1. 3C-gallium(III) phosphide, interstitial phosphorus, charge 0, spin 1/2, about Cs symmetry, nucleus: P with 4 Ga at 2.33 to 2.37 Å, 4.66 Å from the atom with the most spin, mean of 2 alike: DFT-HSE06 (remark: the isotropic part lacks core polarization) smallest-magnitude principal value of the ³¹P hyperfine tensor 65.3 MHz, median-magnitude eigenvalue of A(³¹P) 65.9 MHz, ³¹P principal hyperfine coupling constant (largest in magnitude) 96.2 MHz
2. bare Cu(111), etch step CHF3(g) → CHF2 (on 1 Cu) + F (on 3 Cu) (CHF3 breaking its C-F bond), 0.88 nm² cell: r²SCAN+rVV10 zero-point correction to the activation barrier from the adsorbed state -0.12 eV, ZPVE correction to the saddle-point energy relative to isolated reactants -0.12 eV, ΔZPE of adsorption before reaction 0 eV, reaction ZPE change, ΔZPE_rxn (product minus separated reactants) -0.08 eV